DFT results

monoclinic GeNb2Te4 (C2/m, no. 12); r2SCAN+rVV10; formation energy -0.37 eV per atom
orthorhombic Cr3Si5B (Pmmm, no. 47), H at an interstitial site (H_i); r2SCAN; interstitial hydrogen binding energy -1.48 eV; lattice volume expansion due to a single hydrogen interstitial 3.9 Å3; change in total magnetic moment of the cell on adding one H atom 0.00 Bohr magnetons